r2SCAN molecular dynamics predicts that the recoil ejection of GeCl from the surface of Si0.5Ge0.5(100)-(2×1), with one Cl on each dimer atom (kick along the outward normal to the group GeCl as a whole, which has 3 Ge-Si bonds to the surface and whose Ge lies 2.09 Å below the highest atom, 1.22 nm² cell at 0 K, one trajectory after a recoil of 7.903 eV) has a rise of the GeCl (at 14.89 fs) of 0.55 Å, a rise of the GeCl (at 30.23 fs) of 1.05 Å, a rise of the GeCl (at 47.64 fs) of 1.52 Å, a rise of the GeCl (at 72.06 fs) of 2.06 Å, a rise of the GeCl (at 95.91 fs) of 2.51 Å and a rise of the GeCl (at 127.71 fs) of 3.03 Å.